According to DFT-PBEsol, AlCuMg2Se4 [#121] has a long-wavelength index of refraction (isotropic average) of 2.513.

According to DFT-PBEsol, SrPbSSe [R3m] has a long-wavelength index of refraction (isotropic average) of 2.834.

According to DFT-PBEsol, BiKSSe [#160] has a long-wavelength index of refraction (isotropic average) of 2.925.

According to DFT-PBEsol, CsNaS [P-6m2] has a long-wavelength index of refraction (isotropic average) of 1.979.

At the DFT-PBEsol level, Na2RbKSe2 [#99] shows a long-wavelength index of refraction (isotropic average) of 1.998.

At the DFT-PBEsol level, PtCa2H4 [#139] (remark: doubtful) shows a long-wavelength index of refraction (isotropic average) of 6.296.

In experiments on unstrained BeO (P63mc), the size of the birefringence is 0.014 (single crystal). In experiments on unstrained BeO (bromellite (wurtzite type), P63mc), the refractive index is 1.719 (at 589 nm). According to DFT-PBEsol, zinc blende BeO ((001)-plane biaxial strain: -3%) has a long-wavelength index of refraction (isotropic average) of 1.769 and a double refraction (ne − no) of 0.012.

According to DFT-PBEsol, Li2RbCsSe2 [#99] has a long-wavelength index of refraction (isotropic average) of 2.097 and a double refraction (ne − no) of -0.066.

According to DFT-PBEsol, Sn2TiC3 [#186] has a long-wavelength index of refraction (isotropic average) of 3.420.

At the DFT-PBEsol level, ZnMgSe2 [#156] shows a long-wavelength index of refraction (isotropic average) of 2.445.

At the DFT-PBEsol level, InCuSiS4 [#82] shows a long-wavelength index of refraction (isotropic average) of 2.688.

At the DFT-PBEsol level, SrCaNCl [R3m] shows a long-wavelength index of refraction (isotropic average) of 2.196.